{"formula": "PdRh4Hf5", "sg": "P4/mmm, no. 123", "xc": "r2SCAN", "reflectance at 450 nm [%]": 27, "reflectance at 550 nm [%]": 43, "reflectance at 633 nm [%]": 65, "reflectance at 650 nm [%]": 66}
{"formula": "AuPdMg6", "sg": "I4/mmm, no. 139", "xc": "r2SCAN", "reflectance at 450 nm [%]": 77, "reflectance at 550 nm [%]": 78, "reflectance at 633 nm [%]": 79, "reflectance at 650 nm [%]": 79}
{"formula": "AlNi3La2Ge4", "sg": "P-4m2, no. 115", "xc": "r2SCAN", "reflectance at 450 nm [%]": 46, "reflectance at 550 nm [%]": 45, "reflectance at 633 nm [%]": 46, "reflectance at 650 nm [%]": 47}
{"formula": "Cu3RhTi8", "sg": "P4/mmm, no. 123", "xc": "r2SCAN", "reflectance at 450 nm [%]": 56, "reflectance at 550 nm [%]": 62, "reflectance at 633 nm [%]": 61, "reflectance at 650 nm [%]": 61}
{"formula": "Ga2La4C", "sg": "I4/mmm, no. 139", "xc": "r2SCAN", "reflectance at 450 nm [%]": 52, "reflectance at 550 nm [%]": 56, "reflectance at 633 nm [%]": 55, "reflectance at 650 nm [%]": 55}
{"formula": "Ag6YO8Cl", "sg": "Fm-3m, no. 225", "xc": "r2SCAN", "reflectance at 450 nm [%]": 27, "reflectance at 550 nm [%]": 31, "reflectance at 633 nm [%]": 24, "reflectance at 650 nm [%]": 26}
{"formula": "Zn2NiCa2", "sg": "Ibam, no. 72", "xc": "r2SCAN", "reflectance at 450 nm [%]": 52, "reflectance at 550 nm [%]": 52, "reflectance at 633 nm [%]": 57, "reflectance at 650 nm [%]": 59}
{"formula": "Ti5ScC6", "sg": "C2/m, no. 12", "xc": "r2SCAN", "reflectance at 450 nm [%]": 41, "reflectance at 550 nm [%]": 43, "reflectance at 633 nm [%]": 48, "reflectance at 650 nm [%]": 49}
{"formula": "NaCaTlPb", "sg": "F-43m", "xc": "r2SCAN", "reflectance at 450 nm [%]": 75, "reflectance at 550 nm [%]": 86, "reflectance at 633 nm [%]": 89, "reflectance at 650 nm [%]": 89}
{"formula": "Au2RuZr", "sg": "P4/mmm, no. 123", "xc": "r2SCAN", "reflectance at 450 nm [%]": 69, "reflectance at 550 nm [%]": 66, "reflectance at 633 nm [%]": 65, "reflectance at 650 nm [%]": 64}
{"formula": "SrCuBiSb", "sg": "P4/nmm", "xc": "r2SCAN+rVV10", "reflectance at 450 nm [%]": 27, "reflectance at 550 nm [%]": 43, "reflectance at 633 nm [%]": 58, "reflectance at 650 nm [%]": 61}
{"formula": "Rh4Mn3Hf", "sg": "Im-3m, no. 229", "xc": "r2SCAN", "reflectance at 450 nm [%]": 47, "reflectance at 550 nm [%]": 47, "reflectance at 633 nm [%]": 52, "reflectance at 650 nm [%]": 53}